Computed values

Task: estimate the DFT (PBE) result for a two-dimensional structure of 2H-tantalum disulfide (2-layer slab).
Answer: DOS near EF (about ±0.2 eV) 0.737 states/eV per atom

Q: What does DFT-LDA give for the (010) surface of orthorhombic PtSi (Pnma) (3.6 Å film)?
A: The DOS near EF (about ±0.2 eV) is 0.642 states/eV per atom.

Task: estimate the rev-vdW-DF2 result for a two-dimensional structure of NbBiCl (P3m1, #156) (4-layer slab) (remark: doubtful: the differences between the cells may be largely numerical noise or rounding).
Answer: DOS near EF (about ±0.2 eV) 0.574 states/eV per atom

Q: What does rev-vdW-DF2 give for the (001) rock-salt titanium nitride surface (film 6.4 angstroms in thickness)?
A: The DOS near EF (about ±0.2 eV) is 0.413 states/eV per atom.

Task: estimate the DFT (PBEsol) result for hexagonal molybdenum phosphide.
Answer: DOS near EF (about ±0.2 eV) 0.384 states/eV per atom and mean carrier speed at the Fermi energy 6.289 10⁵ m/s

Task: estimate the DFT (PBEsol) result for Ga3In2Sb5 (R3m, #160) (remark: doubtful).
Answer: DOS near EF (about ±0.2 eV) 0.029 states/eV per atom

Task: estimate the r2SCAN meta-GGA result for the (11-20) CoCuSi4 surface (R-3m, #166) (film 7.8 angstroms in thickness) (remark: doubtful).
Answer: DOS near EF (about ±0.2 eV) 0.294 states/eV per atom

Q: What does DFT (PBE) give for the (11-20) YAuGe surface (P63mc, #186) (film 4.5 angstroms in thickness) (remark: doubtful)?
A: The DOS near EF (about ±0.2 eV) is 0.319 states/eV per atom.

Task: estimate the DFT (PBEsol) result for a slab cut parallel to the (110) plane of tantalum carbide (≈9 Å thick, Ta → V substitution at the outermost Ta sites).
Answer: DOS near EF (about ±0.2 eV) 0.437 states/eV per atom

Q: What does DFT (PBE) give for the (100) Cr2Tl surface (I4/mmm, #139) (film 7.6 angstroms in thickness) (remark: doubtful)?
A: The DOS near EF (about ±0.2 eV) is 0.866 states/eV per atom.

Task: estimate the DFT (PBEsol) result for the (11-20) surface of CoPtNi (P3m1) (5.2 Å film).
Answer: DOS near EF (about ±0.2 eV) 1.273 states/eV per atom, spin polarization P close to the Fermi level -69.58 % and maximum spin magnetic moment on a single atom 1.993 μ_B

Task: estimate the r2SCAN meta-GGA result for a slab cut parallel to the (001) plane of gold (≈12 Å thick, Au → Ta substitution at the outermost Au sites).
Answer: DOS near EF (about ±0.2 eV) 1.156 states/eV per atom

Q: What does r2SCAN meta-GGA give for the (11-20) CrMo3C2N2 surface (P-6m2, #187) (film 5.6 angstroms in thickness) (remark: doubtful)?
A: The DOS near EF (about ±0.2 eV) is 0.734 states/eV per atom.

Task: estimate the DFT-LDA result for the (010) Si4CGe3 surface (Cm, #8) (film 9.2 angstroms in thickness).
Answer: DOS near EF (about ±0.2 eV) 0.265 states/eV per atom

Task: estimate the DFT (PBE) result for BeTiCTe (R3m, #160).
Answer: DOS near EF (about ±0.2 eV) 0.643 states/eV per atom and mean carrier speed at the Fermi energy 3.399 10⁵ m/s

Task: estimate the DFT (PBEsol) result for the (11-20) FeMnSSe surface (R3m, #160) (film 3.5 angstroms in thickness) (remark: doubtful).
Answer: DOS near EF (about ±0.2 eV) 0.706 states/eV per atom and spin polarization P close to the Fermi level -33.35 %

Task: estimate the DFT (PBE) result for the (010) NbPt2 surface (Immm, #71) (film 5.9 angstroms in thickness).
Answer: DOS near EF (about ±0.2 eV) 1.121 states/eV per atom

Task: estimate the DFT (PBE) result for Ni2AlSb (Pmn21, #31).
Answer: DOS near EF (about ±0.2 eV) 0.359 states/eV per atom

Task: estimate the DFT (PBE) result for the (110) B2 CoFe surface (Pm-3m, #221) (film 12.1 angstroms in thickness).
Answer: DOS near EF (about ±0.2 eV) 0.635 states/eV per atom, spin polarization P close to the Fermi level -47.41 % and maximum spin magnetic moment on a single atom 2.899 μ_B

Task: estimate the DFT (PBE) result for the (001) titanium monoboride surface (Pnma, #62) (film 6.7 angstroms in thickness).
Answer: DOS near EF (about ±0.2 eV) 0.785 states/eV per atom

Task: estimate the RPBE result for a slab cut parallel to the (001) plane of manganese sulfide (roughly 12 angstroms thick) (remark: not the ground state).
Answer: DOS near EF (about ±0.2 eV) 0.583 states/eV per atom, spin polarization P close to the Fermi level -19.20 % and maximum spin magnetic moment on a single atom 3.940 μ_B

Task: estimate the r2SCAN meta-GGA result for the (11-20) FeCoSi4 surface (R-3m, #166) (film 3.8 angstroms in thickness) (remark: doubtful).
Answer: DOS near EF (about ±0.2 eV) 0.753 states/eV per atom

Q: What does WC give for AgPb (Pm-3m, #221)?
A: The DOS near EF (about ±0.2 eV) is 0.375 states/eV per atom and the mean carrier speed at the Fermi energy is 10.73 10⁵ m/s.

Q: What does DFT (PBE) give for PtPdGe2 (Pmc21, #26)?
A: The DOS near EF (about ±0.2 eV) is 0.264 states/eV per atom.

Task: estimate the DFT (PBE) result for BaNbMnAs2 (I-4m2, #119).
Answer: DOS near EF (about ±0.2 eV) 0.468 states/eV per atom, spin polarization P close to the Fermi level -29.55 % and maximum spin magnetic moment on a single atom 3.237 μ_B

Q: What does rev-vdW-DF2 give for rock-salt HfN (Fm-3m)?
A: The DOS near EF (about ±0.2 eV) is 0.314 states/eV per atom and the mean carrier speed at the Fermi energy is 10.62 10⁵ m/s.

Task: estimate the DFT (PBEsol) result for the (10-10) TaNbN2 surface (P-3m1, #164) (film 7.6 angstroms in thickness).
Answer: DOS near EF (about ±0.2 eV) 0.480 states/eV per atom

Q: What does r2SCAN meta-GGA give for WMo (C2/m, #12)?
A: The DOS near EF (about ±0.2 eV) is 0.465 states/eV per atom.

Q: What does DFT (PBEsol) give for the (110) surface of TaW3 (Fm-3m) (9.0 Å film) (remark: doubtful)?
A: The DOS near EF (about ±0.2 eV) is 0.672 states/eV per atom.

Q: What does DFT (PBE) give for the (001) facet of aurostibite (gold diantimonide) (film 6.7 angstroms in thickness)?
A: The DOS near EF (about ±0.2 eV) is 0.630 states/eV per atom.

Q: What does DFT (PBEsol) give for Ta3Ge5Si (C2, #5)?
A: The DOS near EF (about ±0.2 eV) is 0.367 states/eV per atom.

Task: estimate the r2SCAN+SOC result for the (100) surface of alpha-ThSi2-type LaSi2 (I41/amd) (4.3 Å film) (remark: doubtful).
Answer: DOS near EF (about ±0.2 eV) 0.239 states/eV per atom